Computed values

Crystal & Space group & Case & Theory & Remark & Result \\
\hline
Hf2Ti3N4 & P-3m1 & - & revTPSS & - & computed band gap E_g 0.0 eV \\
cubic magnesium thiochromite (311) surface & Fd-3m & - & the study of adsorption in HSE06 (starting from r²SCAN+rVV10's structures) & - & CO adsorption energy (HSE06) -0.64 eV \\
monoclinic copper chromium thiophosphate & C2/c & - & r²SCAN+rVV10 & - & incompressibility 38 GPa \\
monoclinic Rb4BiScI10O30 & C2 & - & r²SCAN & - & E_form -0.9 eV per atom \\
PbSi53 & F-43m & - & HSE & - & density 2.56 g/cm³; energy above the convex hull of competing phases 27 meV per atom \\
Cu16Zn7CrSn8Se24S8 & P1 & - & r²SCAN & the magnetic order is undecided & magnetization M 0.1 μB per atom \\
triclinic RhCd8Ag16Si7O32 & P1 & - & r²SCANh & - & density 6.74 g/cm³; energy above the convex hull of competing phases 83 meV per atom \\
monoclinic Ti2Bi5O12 & C2/m & - & r²SCAN & - & cell volume per atom 14 Å³ per atom \\
orthorhombic SnCu2Se2S (100) surface & Cmc2_1 & - & r²SCAN & - & γ_surf 0.2 J m⁻² \\
tetragonal Pd5HfSi & P4/mmm & - & r²SCAN & - & G 70 GPa; Young's modulus 188 GPa \\
rhombohedral USrBa2O6 & R-3 & - & HSE06 with spin-orbit coupling where it matters, at 300 K & - & m*_DOS,e (HSE06) 42.70 m_0 \\
Nb5Pt3 & P63/mcm & - & r²SCAN & the magnetic order is undecided & maximum local moment m_max 0.33 μ_B; spontaneous magnetization 0.12 T; magnitude of the spin polarisation P at the Fermi energy 18 %; energy of the lowest non-ferromagnetic order relative to the ferromagnetic state 1 meV per magnetic atom \\
orthorhombic CrSr3N4 & Pbca & - & r²SCAN & - & density 4.51 g/cm³; energy above the convex hull of competing phases -39 meV per atom; cohesive energy 4.59 eV per atom \\
TiSiO4 & F-43m & - & DD-r²SCANH & - & computed band gap E_g 8.6 eV \\
Ba2ErBiO6 & C2/m & Ca on Er's site & r²SCAN, against HSE06's band edges & 4f levels left out & donor transition level below the conduction band minimum 2.93 eV; acceptor level above the VBM 0.73 eV; depth of the defect's deepest level from the nearer band edge 0.73 eV \\
trigonal Cd2SeS & P3m1 & - & G0W0 from r²SCAN (with r²SCAN's spin-orbit coupling added) & - & computed E_g,dir − E_g (G0W0+SOC) 0.00 eV \\
orthorhombic ZnCu2GeSe2S2 & Pmn2_1 & - & a calculation of effective masses (r²SCAN on HSE06+D3's structure, without spin-orbit coupling) & - & electron density-of-states effective mass 0.16 m_0; hole density-of-states effective mass 0.88 m_0; average hole effective mass 0.68 m_0; minimum energy separation to the next conduction band for states near the CBM 0.36 eV; lightest principal electron mass 0.14 m_0; maximum directional electron effective mass 0.20 m_0 \\
monoclinic Zr8O3N & C2/m & - & r²SCAN & - & E_form -1.8 eV per atom \\
tetragonal Ti4O5 & I4/m & - & r²SCAN & - & E_form -3.0 eV per atom \\
AgZnInTe3 & C2221 & - & HSEsol & - & computed E_g (direct) 1.24 eV; computed E_g (with SOC) 0.97 eV; density 5.97 g/cm³; energy above the convex hull of competing phases 9 meV per atom \\
tetragonal V5GeSi2 (310) surface & I4/mcm & - & GGA-PBEsol & - & electron work function 4.3 eV \\
trigonal AlFeMn & P-3m1 & treated as non-magnetic & r²SCAN & - & density 6.86 g/cm³; cohesive energy 3.65 eV per atom; density of states at the Fermi level 0.754 per eV per atom \\
orthorhombic Mg4Te3S & Pmm2 & argon interstitial (Ar_i) & r²SCAN+rVV10 & with the framework broken & E_bind (single Ar interstitial) -1.82 eV \\
monoclinic Nb2Hf2C3 & C2/m & - & GGA-PBEsol & - & incompressibility 221 GPa \\
La7CuBr12 & R-3 & - & r²SCAN+rVV10 & - & density 4.84 g/cm³; energy above the convex hull of competing phases 53 meV per atom; cohesive energy 4.41 eV per atom; density of states at the Fermi level 0.40 per eV per atom \\
Y16TiRh15 & Fm-3m & - & r²SCAN & - & density 7.76 g/cm³; energy above the convex hull of competing phases 46 meV per atom; cohesive energy 5.55 eV per atom; density of states at the Fermi level 0.52 per eV per atom \\
NaGdW2O8 & I-4 & - & r²SCAN+U+rVV10 & - & incompressibility 88 GPa \\
Ag2CdSnSe2S2 & C2 & - & DD-RSH-CAM with spin-orbit coupling & - & computed band gap E_g 1.3 eV \\
Ti3Sn2O10 & P42/mnm & - & r²SCAN+rVV10 & - & E_form -2.8 eV per atom \\
orthorhombic Zn2MgS3 & Cmc2_1 & - & r²SCAN+rVV10 & - & E_form -1.2 eV per atom \\
MgB2O4 & Pbcn & - & r²SCAN & - & cell volume per atom 10 Å³ per atom \\
triclinic SnCo7Sr16Te8O48 & P-1 & - & r²SCAN+U & - & density 6.00 g/cm³; energy above the convex hull of competing phases 35 meV per atom \\